| Crystal | Case | Method | Remark | E_seg^FS (substitutional site in bulk Rh → most stable site on either fracture surface, negative = bound) [eV] |
|---|---|---|---|---|
| Co at the Σ9 (114)[1-10] symmetric tilt grain boundary in fcc Rh | one solute atom per 1.23 nm² | DFT-r2SCAN | not checked against measurements; the host has moments that may be an artifact; the fracture surfaces are metastable | -0.38 |